DFT results

compound, symmetry, case, method, remark, result
MgP2, Cmce, "tellurium replacing phosphorus (4-fold site), 1 out of 24", MVS, -, calculated largest gap near EF 0.892 eV; calculated energy separation between the highest filled and lowest empty states 0.000 eV
In7Mg2Ba3, R-3m, -, r2SCAN+SOC, doubtful: it includes the strain energy of another functional's geometry, formation enthalpy -0.48 eV atom⁻¹
In2Te5, C2/m, "2D sheet, 4 monolayers", HISS, -, calculated minimum direct band gap 1.922 eV
InAgSe2, R-3m, "bismuth replacing selenium, doped with 7.14% bismuth", DFT-PBEsol, -, density of states N(E) averaged over approximately EF ± 0.4 eV 0.357 states/eV per atom